{"formula": "reactant complex of the gas-phase abstraction Co(tmeda)Cl2 + Cl → Co(CH3N(CH2)CH2CH2N(CH3)CH3)Cl2 + HCl", "case": "triplet; tmeda: tetramethylethylenediamine", "xc": "ωB97X-D3(BJ)", "carbon–hydrogen distance for the bond that the reaction cleaves [Å]": 1.09, "MBO of the C–H bond that breaks in the reaction": 0.94, "r(Cl–H) for the bond made in the reaction [Å]": 2.52, "bond order (Mayer) of the Cl–H bond formed on going from reactants to products": 0.03}
{"formula": "the transition state of the gas-phase abstraction Co(Me-amd)2 + CH3 → Co(CH3NC(CH2)NCH3)(Me-amd) + CH4", "case": "quintet path; Me-amd: N,N'-dimethylacetamidinate", "xc": "ωB97X-D3(BJ)", "C-H distance (breaking bond) [Å]": 1.31, "MBO(C–H) for the breaking bond": 0.55, "length of the developing carbon–hydrogen bond [Å]": 1.39, "Mayer bond index for the forming C-H bond": 0.51}
{"formula": "gas-phase abstraction Sc(Me-amd)3 + CH3 → Sc(CH3NC(CH2)NCH3)(Me-amd)2 + CH4", "case": "Me-amd: N,N'-dimethylacetamidinate", "xc": "ωB97X-D3(BJ)", "R_C–H (reacting bond in reactant 1) [Å]": 1.10, "MBO(C–H) for the reacting bond in the first reactant": 0.94, "atomic charge of Sc in the first reactant from Hirshfeld population analysis [e]": 0.50, "C Hirshfeld charge (reaction site, first reactant) [e]": -0.10}
{"formula": "gas-phase abstraction Ru(EtCp)(dmpd) + F → Ru(cyclo[C(CHCH3)CHCHCHCH])(dmpd) + HF", "case": "dmpd: 2,4-dimethylpentadienyl", "xc": "ωB97X-D3(BJ)", "R_C–H (reacting bond in reactant 1) [Å]": 1.10, "MBO(C–H) for the reacting bond in the first reactant": 0.94, "atomic charge of Ru in the first reactant from Hirshfeld population analysis [e]": 0.34, "C Hirshfeld charge (reaction site, first reactant) [e]": -0.07}
{"formula": "gas-phase abstraction Ti(N(CH3)2)2Cl2 + H → Ti(CH3NCH2)(N(CH3)2)Cl2 + H2", "xc": "ωB97X-D3(BJ)", "R_C–H (reacting bond in reactant 1) [Å]": 1.11, "MBO(C–H) for the reacting bond in the first reactant": 0.95, "atomic charge of Ti in the first reactant from Hirshfeld population analysis [e]": 0.45, "C Hirshfeld charge (reaction site, first reactant) [e]": -0.05}
{"formula": "reactant complex of the gas-phase abstraction Rh(EtCp)(cod) + H → Rh(cyclo[CH2CH2CHCHCH2CHCHCH])(EtCp) + H2", "case": "doublet; cod: 1,5-cyclooctadiene", "xc": "ωB97X-D3(BJ)", "carbon–hydrogen distance for the bond that the reaction cleaves [Å]": 1.10, "MBO of the C–H bond that breaks in the reaction": 0.94, "hydrogen–hydrogen distance for the bond formed by the reaction [Å]": 5.23, "bond order (Mayer) of the H-H bond created by the reaction": 0.00}
{"formula": "the transition state of the gas-phase abstraction Pt(CH3)2(CO)2 + Cl → Pt(CH2)(CH3)(CO)2 + HCl", "case": "doublet path", "xc": "ωB97X-D3(BJ)", "C-H distance (breaking bond) [Å]": 1.35, "MBO(C–H) for the breaking bond": 0.46, "length of the developing chlorine–hydrogen bond [Å]": 1.50, "Mayer bond index for the forming Cl-H bond": 0.56}
{"formula": "transition state of the gas-phase abstraction Ti(CH3CH(CH3)O)4 + OH → Ti(CH3CH(CH2)O)(CH3CH(CH3)O)3 + H2O", "case": "doublet pathway", "xc": "ωB97X-D3(BJ)", "C-H distance (breaking bond) [Å]": 1.22, "MBO(C–H) for the breaking bond": 0.67, "length of the developing oxygen–hydrogen bond [Å]": 1.31, "Mayer bond index for the forming O-H bond": 0.39}
{"formula": "gas-phase reaction between SiH₃N(CH₃)₂ and CF₃ yielding SiH₃N(CH₂)(CH₃) and CHF₃ by abstraction", "xc": "ωB97X-D3(BJ)", "length of the newly formed C–H bond in the second product [Å]": 1.10, "Mayer's bond order for the new carbon-hydrogen bond in the second-listed product": 0.99, "q_Hirshfeld(C) in product 2 [e]": 0.21}
{"formula": "the gas-phase abstraction Ga(CH3)3 + Br → Ga(CH2)(CH3)2 + HBr", "xc": "ωB97X-D3(BJ)", "R_C–H (reacting bond in reactant 1) [Å]": 1.10, "MBO(C–H) for the reacting bond in the first reactant": 0.95, "atomic charge of Ga in the first reactant from Hirshfeld population analysis [e]": 0.52, "C Hirshfeld charge (reaction site, first reactant) [e]": -0.29}
{"formula": "gas-phase abstraction Mo((CH3)3CN)2Cl2 + CH3 → Mo(CH3C(CH2)(CH3)N)((CH3)3CN)Cl2 + CH4", "xc": "ωB97X-D3(BJ)", "R_C–H (reacting bond in reactant 1) [Å]": 1.10, "MBO(C–H) for the reacting bond in the first reactant": 0.97, "atomic charge of Mo in the first reactant from Hirshfeld population analysis [e]": 0.70, "C Hirshfeld charge (reaction site, first reactant) [e]": -0.11}
{"formula": "transition state of the gas-phase abstraction Hf(N(CH3)2)3Cp + H → Hf(CH3NCH2)(N(CH3)2)2Cp + H2", "case": "doublet pathway", "xc": "ωB97X-D3(BJ)", "C-H distance (breaking bond) [Å]": 1.22, "MBO(C–H) for the breaking bond": 0.69, "interatomic distance of the nascent H-H bond [Å]": 1.16, "Mayer bond order of the forming H-H bond": 0.25}